Simulation summary

When Cr migration by the vacancy mechanism in RuSi (Pm-3m) (on Si's site, paired with a vacancy of Si) is calculated with optB86b-vdW on r²SCAN geometries (remark: not checked against measurements), the solute-vacancy binding energy (positive if they attract) is 0.06 eV.
When Nb migration by the vacancy mechanism in AuAl2 (Fm-3m) (on Al's site, paired with a vacancy of Al) is calculated with PBEsol on r²SCAN geometries (remark: not checked against measurements), the solute-vacancy binding energy (positive if they attract) is 0.52 eV.
When Hf migration by the vacancy mechanism in PtAl2 (Fm-3m) (on Al's site, paired with a vacancy of Al) is calculated with optB86b-vdW on r²SCAN geometries (remark: not checked against measurements), the solute-vacancy binding energy (positive if they attract) is 0.18 eV.
When Sb migration by the vacancy mechanism in NbC (Fm-3m) (on Nb's site, paired with a vacancy of Nb) is calculated with PBEsol on r²SCAN geometries (remark: not checked against measurements; the ideal crystal is unstable in this method), the solute-vacancy binding energy (positive if they attract) is 0.07 eV.
We ran RPBE on r²SCAN geometries on Pd diffusion by exchange with a vacancy in NbSi2 (P6222) (substitutional on the Si site, paired with V_Si) (remark: not checked against measurements) and found that its solute-vacancy binding energy (positive if they attract) is 0.32 eV.
We ran RPBE on r²SCAN geometries on Be migration by the vacancy mechanism in NbB2 (P6/mmm) (on Nb's site, paired with a vacancy of Nb) (remark: not checked against measurements) and found that its solute-vacancy binding energy (positive if they attract) is 0.44 eV.
When Cd diffusion by exchange with a vacancy in CuAl2 (I4/mcm) (substitutional on the Al site, paired with V_Al) is calculated with r2SCAN meta-GGA (remark: not checked against measurements), the solute-vacancy binding energy (positive if they attract) is 0.47 eV.
When Sb diffusion by exchange with a vacancy in RhSi (Pnma) (Si-site species + V_Si pair, cell setting with b < a < c) is calculated with r2SCAN meta-GGA (remark: not checked against measurements), the solute-vacancy binding energy (positive if they attract) is 0.41 eV.